[r2SCAN on r2SCAN+rVV10 geometries] monoclinic HfO2(001) hydroxylated to 7.6 bridged OH groups/nm², surface Hf atom (bonded to 6 O, and to Cl of the adsorbate; 1.1 Å below the adsorbate-free surface's top heavy atom) beside the adsorbed product of the step O-H* + HfCl4 → O-HfCl3* + HCl, surface coverage 0.95 nm⁻² (remark: the product may have lower forms): ground-state QTAIM charge of Hf = 2.62 e, atoms-in-molecules (AIM) charge on Hf with the core vacancy present and its charge counted = 2.76 e